Computed values

crystal  space group  theory  result  observed
Pt$_{5}$GaAs  P4/mmm, tetragonal  r2SCAN  D$_{calc}$ 16.88 g/cm³; ΔE vs. competing phases 19 meV per atom; energy of cohesion 5.26 eV per atom; density of states at the Fermi level 0.16 per eV per atom  -
KBH4  P42/nmc  r2SCAN+rVV10  D$_{calc}$ 1.29 g/cm³; ΔE vs. competing phases -130 meV per atom; energy of cohesion 3.22 eV per atom  KBH4 (Fm-3m): density = 1.177 g/cm³
ThTe$_{2}$I$_{2}$  C2/m, monoclinic  vdW-DF3-opt2  D$_{calc}$ 6.31 g/cm³; ΔE vs. competing phases 4 meV per atom  -
Mg$_{2}$VN$_{3}$  C2/m, monoclinic  r2SCAN  D$_{calc}$ 4.17 g/cm³; ΔE vs. competing phases 118 meV per atom; energy of cohesion 4.79 eV per atom  -
La$_{3}$B$_{2}$N$_{3}$  P2/m, monoclinic  r2SCAN  D$_{calc}$ 5.92 g/cm³; density of states at the Fermi level 0.30 per eV per atom  -
xenotime-type lutetium arsenate  -  r2SCAN  D$_{calc}$ 6.91 g/cm³; ΔE vs. competing phases -207 meV per atom; energy of cohesion 5.67 eV per atom  -
Bi2Ni9S8  P4/mmm  r2SCAN+rVV10  D$_{calc}$ 7.07 g/cm³; ΔE vs. competing phases 21 meV per atom; energy of cohesion 4.31 eV per atom; density of states at the Fermi level 0.35 per eV per atom  -
MgBeSe2  I-42d  r2SCAN+rVV10  D$_{calc}$ 3.76 g/cm³; ΔE vs. competing phases 53 meV per atom; energy of cohesion 3.93 eV per atom  -
Sc2Ti3CN4  R-3m  r2SCAN  D$_{calc}$ 4.81 g/cm³; energy of cohesion 6.56 eV per atom; density of states at the Fermi level 0.355 per eV per atom  -
CsSn$_{2}$IBr$_{4}$  I4/mcm, tetragonal  r2SCAN+rVV10  D$_{calc}$ 4.65 g/cm³; ΔE vs. competing phases 23 meV per atom; energy of cohesion 2.98 eV per atom  -
Na$_{2}$HfSe$_{3}$  Fddd, orthorhombic  r2SCAN+rVV10  D$_{calc}$ 5.53 g/cm³; ΔE vs. competing phases 5 meV per atom; energy of cohesion 4.37 eV per atom  -
LaB$_{2}$O$_{4}$Cl  P-1, triclinic  r2SCAN  D$_{calc}$ 3.98 g/cm³; ΔE vs. competing phases -7 meV per atom; energy of cohesion 6.58 eV per atom  -